Computed values

compound & case & method & remark & result \\
\hline
one Bi atom on suspended single-layer 1H-TaS2 containing one Ta vacancy & - & RPBE on rev-vdW-DF2 geometries & not checked against measurements; leaving the opening costs more & penetration barrier through the sheet from the landing site 1.26 eV \\
amorphous InGaZnO4 cooled from the melt at 270 K/ps & O atom (bonded to 3 In and 1 Ga at 1.93 to 2.31 Å), defect-free quenched configuration #8 & r2SCAN & such values missed their lab check; a learned potential made the glass & C_Q(¹⁷O) -2.69 MHz; quadrupolar asymmetry parameter η_Q 0.40 \\
clean Ru(0001) & reaction Hf(OtBu)4 → C16H35HfO4* + H* (by C-H scission; Hf(OtBu)4 = tetrakis(tert-butoxo)hafnium) at a full inhibitor layer of acetylacetone (enol) (bound by Hacac → C5H7O2* + ½ H2; 2.5 per nm²), cell footprint 1.57 nm², gas pressure set to 10 Pa & transition-state theory on rev-vdW-DF2//r2SCAN+rVV10 & not checked against measurements; assumes that the H is carried off; the inhibitors move aside, over an unknown barrier; with estimated vibrations & log10 of the site-normalized net reaction rate in s⁻¹ at 150 °C, with competing channels neglected -17.0; log10 of the site-normalized net reaction rate in s⁻¹ at 250 °C, with competing channels neglected -14.9; log10 of the site-normalized net reaction rate in s⁻¹ at 350 °C, with competing channels neglected -13.4 \\
excess Cu atom in non-crystalline Ta39Al14N47 & initial guess: largest voids, structure relaxed, mean across sites & r2SCAN & a learned potential made the glass & Bader charge of Cu at the transition state of the easiest hop -0.04 e; Cu Bader volume in the transition state for the lowest-barrier migration hop 13.0 Å^3; magnetic moment on Cu at the transition state for the lowest-energy-barrier hop 0.0 Bohr magnetons; NN distance of Cu (saddle point, lowest-barrier hop) 2.05 Å \\
amorphous In-Ga-Zn oxide (In:Ga:Zn = 3:1:1) & O atom (bonded to 3 In and 1 Ga at 1.90 to 2.24 Å), defect-free, quenched sample 4 & LAK on r2SCAN geometries & such values missed their lab check; a learned potential made the glass & C_Q(¹⁷O) -1.75 MHz \\
threefold-coordinated Si atom (O_3≡Si•) near the interface of SiO2 on Si(001) (model 2) & 2.6 Å into the amorphous SiO2 from interface 1, total charge 0, reaction: Si• + H2 → Si-H + H & RPBE & one path at one site in one model; the reactants have a lower arrangement; the same calculation in HSE06 missed its lab check & forward energy barrier 0.42 eV \\
gaseous AuMe(N2) & name: (dinitrogen)(methyl)gold & ωB97M-V//ωB97X-D3(BJ) & not checked against measurements & vertical IP 9.16 eV; adiabatic IE 9.01 eV; AEA 0.02 eV; anion VDE 0.72 eV \\
gas-phase reaction SbH2(NCO) → SbH + HNCO & - & CCSD(T)//PBE0-D3(BJ) & not checked against measurements; the products need a change of spin & ΔH^‡(298 K), single step 200.9 kJ mol⁻¹ \\